At the r2SCAN+U level, RbCoRu$_{2}$O$_{8}$ (#12) shows a ΔH$_{f}$ of -1.17 eV per atom. According to DFT-r2SCAN, Pd3Cu12Au (P4/mmm) has a ΔH$_{f}$ of -0.09 eV per atom. At the DFT-r2SCAN level, Rb$_{6}$Pd$_{2}$O$_{5}$ (#8) shows a ΔH$_{f}$ of -0.98 eV per atom. At the r2SCAN+U level, Li$_{3}$Cr$_{2}$O$_{5}$ (#2) shows a ΔH$_{f}$ of -2.30 eV per atom.